First-principles data

Calculations on a free-standing 2D crystal of alpha-SnO (layer count 2) with r2SCAN+D3(BJ) yield a CBM depth below vacuum of 3.50 eV. When SnO (P4/nmm) is measured, the electron affinity is 3.8 eV (printed film about 4 nm thick, UPS). Calculations on a sheet of Sn2SSe with HSE (remark: doubtful) yield a CBM depth below vacuum of 3.15 eV.